Computed values

According to ωB97X-D3(BJ), the product complex of the gas-phase abstraction WH2Cp2 + H → WHCp2 + H2 (doublet) has an entropy minus the summed entropies of the isolated reactants, all at 1 bar and 298 K of -48.6 J/(mol K), a Σq_Hirshfeld (atoms of reactant 1) of 0.01 e and a sum of atomic spin populations over the first reactant of 0.99.
According to r²SCAN+rVV10, Pca2₁ HfO2 with 6.25% Fe on cation sites, compensated by vacancies on 1.56% of O sites (zero stress, single Hf30Fe2O63 SQS cell, homogeneous polarization switching with polar and spacer layers interchanged) (remark: not checked against measurements) has an energy of the polarization-reversed state with respect to the starting state, for a fixed dopant arrangement of 12.0 meV per formula unit and a half the switched polarization along c of 50.3 μC cm⁻².
According to rev-vdW-DF2, Nb on W's site beside N on Se's site in free-standing monolayer 2H-WSe2 has a stable charge state at midgap Fermi level of -1 e.
At the ωB97M-V//ωB97X-D3(BJ) level, gaseous MeNH2 (name: methylamine) shows an E(cation, optimized) − E(cation, neutral geometry) of -0.68 eV.